First-principles data

Q: What does rev-vdW-DF2 give for Mo(111) with adsorbed CHCHO?
A: The shortest bond from adsorbate C to surface Mo is 2.18 Å, the shortest bond from adsorbate O to surface Mo is 2.03 Å, the C-H bond length within the adsorbate is 1.10 Å, the C-C bond length within the adsorbate is 1.40 Å and the C-O bond length within the adsorbate is 1.30 Å.